Simulation summary

compound	space group	case	method	remark	result
LaNi	Cmcm	r2SCAN structure, axes a < c < b	HSE06 + Boltzmann transport with a constant mean free path	the same calculation in r2SCAN missed its lab check; so anisotropic that a polycrystal's value can lie far from the mean	single-band carrier concentration at 295 K from the absolute value of the mean R$_{H}$ 5.95 ×10²² cm⁻³; Hall mobility per nanometre of carrier mean free path (T = 295 K) 0.855 cm2/V·s
H$_{2}$(ads) → 2 H(ads) on Cp-covered Mo(110) (2.3 Cp nm⁻²)	-	slab cell with a surface area of 1.75 nm²	harmonic transition-state theory on rev-vdW-DF2	this method missed its lab check on clean surfaces' barriers; an adsorbed state may be short-lived	log10(k$_{f}$/s⁻¹) at 200 °C 13.0; log10(k$_{f}$/s⁻¹) at 300 °C 13.1; log10(k$_{f}$/s⁻¹) at 400 °C 13.1
rhombohedral AlF$_{3}$	-	titanium interstitial defect ($\mathrm{Ti_{i}}$)	DFT-HSE06	a lower state may be missing; the guest may have taken a host atom's site; the carriers may be the host's own; a charge may not be stable; this method missed its lab check	highest stable charge q 4 e
amorphous SiO2 with 4.1 OH per nm²	-	C atom (in a molecule with no bond to the surface; bonded to H and 2 C; one of 5 alike) of intact adsorbed benzaldehyde, coverage 0.69 per nm²	HSE06 ΔSCF on r²SCAN+rVV10 geometries	not checked against measurements; one small patch, and a learned potential made the glass; the surface is metastable, as it has a lower form; at best metastable, as a reacted form is lower	core-level C 1s binding-energy shift (relative to C bonded to H and 2 C in gaseous benzaldehyde, 1.39 and 1.39 Å from its heavy neighbours) -0.53 eV
Sb in place of one Si atom 0.6 Å below the Co/Si-terminated CoSi(100) surface	-	Sb relaxes off the site	r²SCAN+rVV10 on rescaled rev-vdW-DF2 geometries	the same calculation in rev-vdW-DF2 missed its lab check on pure metals; the slab may have a lower magnetic state	segregation energy E$_{seg}$ with respect to the same type of site at a depth of 4.4 Å (negative if this site is favoured) -2.21 eV
gaseous HSO2	-	name: hydridodioxosulfur	B2GP-PLYP-D3(BJ)//ωB97X-D3(BJ)	not checked against measurements	vertical IP 10.50 eV; adiabatic IP (cation undergoes rearrangement) 7.93 eV; EA_v 1.91 eV; vertical detachment energy (VDE) of the anion 2.80 eV
coherently strained Os on Rh(110)	-	-	RPBE	the same calculation in r2SCAN+rVV10 missed its lab check on wetting	energy change per atom on transferring metal from its unstrained bulk to monolayer 1 (negative when it wets) 0.80 eV; layer 2 addition energy per atom, relative to the equilibrium bulk metal -0.02 eV; layer 3 addition energy per atom, relative to the equilibrium bulk metal 0.23 eV; difference in surface energy between the 1 ML-covered and clean substrate, film atoms referenced to the bulk metal 1.23 J m-2; average energy per atom to desorb the whole first monolayer as free atoms 6.79 eV; overlayer-to-subsurface energy difference per atom, E$_{sub}$ − E$_{surf}$, for the first ML capped by one substrate layer -0.69 eV
dipolar dissociation (DD) channel e⁻ + PdOBr → Br⁻ + [PdO]⁺ + e⁻ (gas phase)	-	-	ωB97M-V//ωB97X-D3(BJ)	not checked against measurements	thermochemical threshold at 0 K 7.93 eV